DFT results

* 1H-WS2 monolayer, free-standing, with two side-by-side S vacancies in the upper S plane and one Au atom, where it lands from below: r2SCAN+rVV10 QTAIM charge of Au -0.06 e, μ_Au (Hirshfeld) 0.58 Bohr magnetons, total spin moment M_tot 1 Bohr magnetons, minimum Au–S separation 2.31 angstrom
* lone gold adatom on suspended monolayer 1H-MoSe2 with one Mo and three of its coordinating Se atoms missing, cut from the upper surface, where it lands from above: r2SCAN+rVV10 QTAIM charge of Au -0.24 e, μ_Au (Hirshfeld) 0.01 Bohr magnetons, total spin moment M_tot 1 Bohr magnetons, minimum Au–Se separation 2.61 angstrom, minimum Au–Mo separation 2.67 angstrom
* lone Au atom on free-standing graphene with a V3 trivacancy, where it lands: r2SCAN+rVV10 QTAIM charge of Au 0.53 e, μ_Au (Hirshfeld) 0.04 Bohr magnetons, total spin moment M_tot 1 Bohr magnetons, minimum Au–C separation 1.95 angstrom